Within PET-OMat-S+D3(BJ) (machine-learned potential), MgZn3O4 [Cm] is found to have a configurational energy (Cc ordering taken as zero) of -0.292 meV per atom.